AM05 run on half-Heusler HfPdSn finished: enthalpy of formation = -0.74 eV/atom